Computed values

r2SCAN-D4/SMD//B3LYP-D4 gives cleavage of the Si-O bond at Si(CH3)2-O by the HF2⁻ anion in water, low-κ organosilicate ring model Si(CH3)2O(SiH2O) (3 extra explicit H2O, [etchant] = 1 M, associative pathway) (remark: this method missed its lab check; the change with temperature is unreliable) a log₁₀(k_TST/s⁻¹) per bond (80 °C, [etchant] = 1 M) of 7.0. PBE0-D3(BJ)/SMD//B3LYP-D4 gives Ge–Si bond scission in aqueous GeH3-SiH3, a molecular model of SiGe, by H2O with the aid of H3PO4 (explicit solvation by 3 extra waters, 1 molar etchant, direct channel, not via an adduct) (remark: this method missed its lab check; the change with temperature is unreliable; ωB97M-V's barriers for Ge and SiGe are far above those from measured etch rates) a log₁₀(k_TST/s⁻¹) per bond (80 °C, [etchant] = 1 M) of -15.9 and a log₁₀(k_TST/s⁻¹) per bond (160 °C, [etchant] = 1 M) of -12.1. ωB97M-V/C-PCM//B3LYP-D4 predicts that H3PO4 attack on Si(OH)3-OH in water with cleavage of the Si-O bond (2 extra explicit H2O, [etchant] = 1 M, associative pathway) (remark: this method missed its lab check; the change with temperature is unreliable) has a log₁₀(k_TST/s⁻¹) per bond (80 °C, [etchant] = 1 M) of 3.7 and a log₁₀(k_TST/s⁻¹) per bond (160 °C, [etchant] = 1 M) of 3.5. r2SCAN-D4/SMD//B3LYP-D4 gives the aqueous hydrolysis of the germanium model compound Ge(GeH3)(OH)2-GeH3 at the Ge-Ge bond (adduct-free direct route in pure H₂O, 6 explicit waters in addition to the reactants) (remark: this method missed its lab check; the change with temperature is unreliable; ωB97M-V's barriers for Ge and SiGe are far above those from measured etch rates) a log10 of the Eyring rate constant per bond (s⁻¹) in pure water at 80 °C of -5.9 and a log10 of the Eyring rate constant per bond (s⁻¹) in pure water at 160 °C of -4.3. r2SCAN-D4/SMD//B3LYP-D4 gives the cleavage of the In–P bond by aqueous OH⁻ in the In(OH)2(H2O)-PH2 cluster model of InP (with 4 extra water molecules treated explicitly, 1 mol L⁻¹ etchant, via hydrolysis) (remark: this method missed its lab check; the change with temperature is unreliable; the metal has fewer neighbors than in many solids, so may react far more easily than its film; the metal may hold too few waters; ωB97M-V's barriers on metals are below measured ones) a log₁₀(k_TST/s⁻¹) per bond (80 °C, [etchant] = 1 M) of -1.5. LC-ωPBE-D3(BJ)/SMD//B3LYP-D4 gives aqueous Ga-N scission with the HF/H3O⁺ pair as the etchant (GaF2(H2O)-NHGa(OH)2(H2O) cluster for GaN) (route starting with metal binding of the new group, in 1 M pre-associated etchant with 3 extra explicit solvent waters) (remark: this method missed its lab check; the change with temperature is unreliable; the metal has fewer neighbors than in many solids, so may react far more easily than its film; the metal may hold too few waters; ωB97M-V's barriers on metals are below measured ones; forms with a further bridge, which can be much lower, were left out) a base-10 logarithm of the per-bond Eyring rate in s⁻¹ at 80 °C and a pre-associated etchant concentration of 1 mol L⁻¹ of 3.1. PBE0-D3(BJ)/SMD//B3LYP-D4 gives the aqueous-phase attack of the HF2⁻ ion that cleaves the Si–N bond of Si(OH)3-NHSiH3 (a cluster representing silicon nitride) (no further explicit waters, etchant at 1 mol/L, associative path) (remark: this method missed its lab check; the change with temperature is unreliable; with so few waters the barrier may be far off; ωB97M-V's Si-N barriers are far below those from measured etch rates) a log₁₀(k_TST/s⁻¹) per bond (80 °C, [etchant] = 1 M) of 5.5. LC-ωPBE-D3(BJ)/SMD//B3LYP-D4 gives B-O bond cleavage in BF2-OSi(OH)3 (a borosilicate glass cluster model) by F⁻ in aqueous solution (3 extra explicit H2O, [etchant] = 1 M, associative pathway) (remark: this method missed its lab check; the change with temperature is unreliable; the vibrations don't confirm a saddle) a log₁₀(k_TST/s⁻¹) per bond (80 °C, [etchant] = 1 M) of -1.3. ωB97M-V/C-PCM//B3LYP-D4 predicts that aqueous-phase rupture of the Si–O linkage by H3PO4 in gallium silicate modeled as the cluster SiF3-OGa(OH)2(H2O) (3 extra explicit H2O, [etchant] = 1 M, associative pathway) (remark: this method missed its lab check; the change with temperature is unreliable; the metal has fewer neighbors than in many solids, so may react far more easily than its film; the metal may hold too few waters; forms with a further bridge, which can be much lower, were left out) has a log₁₀(k_TST/s⁻¹) per bond (80 °C, [etchant] = 1 M) of 5.4 and a log₁₀(k_TST/s⁻¹) per bond (160 °C, [etchant] = 1 M) of 6.5. PBE0-D3(BJ)/SMD//B3LYP-D4 gives the Si-Si bond-breaking attack of HF2⁻(aq) on the SiH2(SiH3)-SiH3 cluster model of silicon (6 extra explicit H2O, [etchant] = 1 M, associative pathway) (remark: this method missed its lab check; the change with temperature is unreliable; rough, as its top isn't a saddle) a log₁₀(k_TST/s⁻¹) per bond (80 °C, [etchant] = 1 M) of -5.9. r2SCAN-D4/SMD//B3LYP-D4 gives Ga-P bond oxidation in an aqueous medium with H2O2 as the oxidizing agent (GaP represented by a GaCl2(H2O)-PH2 cluster) (with 3 extra water molecules treated explicitly, 1 mol L⁻¹ etchant, oxidation via a multistep mechanism) (remark: this method missed its lab check; B3LYP-D4 and ωB97M-V disagree, so the saddle may be misplaced; the metal has fewer neighbors than in many solids, so may react far more easily than its film; the metal may hold too few waters; ωB97M-V's barriers on metals are below measured ones) a log₁₀(k_TST/s⁻¹) per bond (25 °C, [etchant] = 1 M) of 5.5. r2SCAN-D4/SMD//B3LYP-D4 predicts that Si-H bond cleavage in Si(GeH3)3-H (SiGe cluster model) by aqueous NH2O⁻ (3 extra explicit H2O, [etchant] = 1 M, associative pathway) (remark: this method missed its lab check; the change with temperature is unreliable) has a log₁₀(k_TST/s⁻¹) per bond (80 °C, [etchant] = 1 M) of 1.5.